First-principles data

Compound & Symmetry & Case & Method & Remark & Result \\
\hline
4H-SiC & - & chlorine-for-carbon substitution neighboring a vanadium-for-silicon substitution, 4H polytype, charge -1, spin 3/2, on the hexagonal site of C and the hexagonal site of Si, about Cs symmetry & r2SCAN on HSE06 geometries & - & sum of C atomic spin populations 0.20 electrons; sum of Cl atomic spin populations 0.11 electrons; sum of Si atomic spin populations 0.43 electrons; sum of V atomic spin populations 2.26 electrons \\
CHCHCCHCCH(ads) → CHCHCCHCC(ads) + H(ads) on the Ir(100) surface & - & - & harmonic transition-state theory on rev-vdW-DF2 & this method missed its lab check on barriers & 200 °C forward rate constant, log10(k/s⁻¹) 4.5; 300 °C forward rate constant, log10(k/s⁻¹) 6.1; 400 °C forward rate constant, log10(k/s⁻¹) 7.2; log10 of the backward rate constant in site⁻¹ s⁻¹ at 300 °C and unit coverages 6.3 \\
hydrogen interstitial (H_i) in a-In-Sn-Zn-O with In:Sn:Zn = 3:1:2 & - & 145-atom sample no. 3, Fermi level at the conduction band minimum, against ½H2 & DD-PBE0 & a learned potential made the glass; the activation energy is too high, to judge by measurements on In-Ga-Zn oxides & E_f + E_m (lowest formation energy, long-range migration barrier), q = +1 0.13 eV \\
cubic InAl3P4 & P-43m & lanthanum-for-aluminum substitution (LaAl), an ordered alloy & r2SCAN with HSE06 band edges & such peaks were too low in GaN & vertical emission energy for radiative electron capture by the +1 state 1.89 eV \\
hydroxylated α-Al2O3(0001), with 15.3 bridging OH per nm² & - & band of the Mo-Cl stretch of Cl bonded to Mo (3 modes per cell) at the reacting site after the step O-H* + MoCl5 → O-MoCl4* + HCl, 1.4 nm² cell & rev-vdW-DF2 & not checked against measurements; the product may have lower forms; less sure, as it couples to atoms that were held & out-of-plane IR intensity per cell 27 km/mol \\
cubic BN & - & beryllium–carbon complex (BeB–CB), charge 0, Cs symmetry, atom: the defect's C, with 4 N as neighbours & RPBE at r2SCAN's lattice & - & Einstein wavenumber ν̃_E in the stiffest direction with the remaining atoms held fixed 980 cm-1 \\
Si & - & indium–tin complex (InSi–SnSi), net spin 1 μB at charge 0 and 0 μB at charge -1 & HISS & the pair isn't bound at some charges; from an extrapolated curve; such barriers missed their lab check, and real ones can be far lower & ΔE_b for electron capture, q = 0 (classical, from potential energy curves along the configuration coordinate) 0.79 eV; classical thermal barrier for hole capture from the 1D configuration-coordinate model, starting charge state -1 0.23 eV \\
the gas-phase dissociative electron attachment e⁻ + CrCp(NH2) → Cr(NH2) + Cp⁻ & - & - & PBE0-D3(BJ)//ωB97X-D3(BJ) & not checked against measurements & minimum energy thermochemically required for the reaction at 0 K 1.68 eV \\